PtCu15Au4 (space group P4/mmm)
functional: DFT (r2SCAN)
real permittivity ε′ at 633 nm: -11
imaginary relative permittivity (2nk) at 633 nm: 11

AuInSn (space group P-1)
functional: DFT (r2SCAN)
real permittivity ε′ at 633 nm: -18
imaginary relative permittivity (2nk) at 633 nm: 31

YMgInGe2 (space group P3m1, No. 156)
functional: DFT (r2SCAN)
real permittivity ε′ at 633 nm: 10
imaginary relative permittivity (2nk) at 633 nm: 22

Ca2Sc2Ge2O (space group I4/mmm, No. 139)
functional: DFT (r2SCAN)
real permittivity ε′ at 633 nm: 6.2
imaginary relative permittivity (2nk) at 633 nm: 12

Fe4Ni5 (space group I4/mmm)
functional: DFT (r2SCAN)
real permittivity ε′ at 633 nm: -3.9
imaginary relative permittivity (2nk) at 633 nm: 27

NiRhAl2 (space group Pmma, No. 51)
functional: DFT (r2SCAN)
real permittivity ε′ at 633 nm: -4.4
imaginary relative permittivity (2nk) at 633 nm: 11

Sc3Zn2Si3 (space group Cmcm, No. 63)
functional: DFT (r2SCAN)
real permittivity ε′ at 633 nm: 6.7
imaginary relative permittivity (2nk) at 633 nm: 18

DyTiGe (space group P4/nmm, No. 129)
functional: DFT (r2SCAN)
real permittivity ε′ at 633 nm: 10
imaginary relative permittivity (2nk) at 633 nm: 18